Computed values

At the r2SCAN meta-GGA level, Ca2Zn16Al [R3m, no. 160] shows an electronic DOS at the Fermi energy of 0.23 per eV per atom.
At the r2SCAN meta-GGA level, Ba7Ca2 [P-62m, no. 189] shows an electronic DOS at the Fermi energy of 0.91 per eV per atom.
At the r2SCAN meta-GGA level, MgNiGa6 [R-3m, no. 166] shows an electronic DOS at the Fermi energy of 0.30 per eV per atom.
At the r2SCAN meta-GGA level, Ca3CuZn8 [R3m, no. 160] shows an electronic DOS at the Fermi energy of 0.37 per eV per atom.
According to r2SCAN meta-GGA, Mg2ZnGa9 [P4/mmm, no. 123] has an electronic DOS at the Fermi energy of 0.31 per eV per atom.
At the r2SCAN meta-GGA level, VFe2Ni [R-3m, no. 166] shows an electronic DOS at the Fermi energy of 0.59 per eV per atom.
At the r2SCAN meta-GGA level, La4Cu3Si [Pmm2, no. 25] shows an electronic DOS at the Fermi energy of 0.84 per eV per atom.
At the r²SCAN+U+rVV10 level, Cs2LiMnBr6 [P-3m1, no. 164] shows an electronic DOS at the Fermi energy of 0.26 per eV per atom.
According to r2SCAN meta-GGA, SrCa2Pd7B2 [R-3m] has an electronic DOS at the Fermi energy of 0.22 per eV per atom.
At the r²SCAN+U level, GdNiO3 (gadolinium nickelate) [R-3c, no. 167] shows an electronic DOS at the Fermi energy of 0.11 per eV per atom.
At the r2SCAN meta-GGA level, CaLa5In3 [P-62m, no. 189] shows an electronic DOS at the Fermi energy of 0.36 per eV per atom.
At the r2SCAN meta-GGA level, TaNbNi [Ima2, no. 46] shows an electronic DOS at the Fermi energy of 1.02 per eV per atom.